| crystal | case | functional | remark | change in adsorption energy from the clean surface (positive if weaker) [eV] |
|---|---|---|---|---|
| SiH2I2 adsorbed on Ru/Si-terminated CsCl-type RuSi(110) precovered with 16.5 Ru per nm² | in-plane cell area 0.97 nm² | r2SCAN+rVV10//rev-vdW-DF2 | the same calculation in rev-vdW-DF2 missed its lab check on clean surfaces; may include the slab's own magnetism; the program warned about an electronic state; an adsorbed state may be short-lived; it may split as it lands; it binds differently on the clean surface | 0.13 |
| RhF6 adsorbed on Si-precovered Rh(111) with 9.9 Si atoms per nm² | in-plane cell area 1.01 nm² | r2SCAN+rVV10//rev-vdW-DF2 | the same calculation in rev-vdW-DF2 missed its lab check on clean surfaces; an adsorbed state may be short-lived; it may split as it lands; the energy of spin polarization is rev-vdW-DF2's; the slab's lower magnetic state isn't used | -3.69 |
| Al(CH3)2 adsorbed on Al/Sc-terminated Al3Sc(111) precovered with 2.5 (MeCp) per nm² | in-plane cell area 2.03 nm² | optB88-vdW//rev-vdW-DF2 | the same calculation in rev-vdW-DF2 missed its lab check on clean surfaces; the surface itself rearranges; may include a further rebuilding of the surface; the clean surface's cell may differ in width | 0.43 |
| IrF6 adsorbed on H-precovered Ir(211) with 5.5 H atoms per nm² | in-plane cell area 1.09 nm² | rev-vdW-DF2 | this method missed its lab check on clean surfaces; an adsorbed state may be short-lived; it binds differently on the clean surface | 0.86 |